PET-OMat-S (machine-learned potential) predicts that AsIn4N3 (Pmm2) has an atomic volume of 18.8 Å³/atom.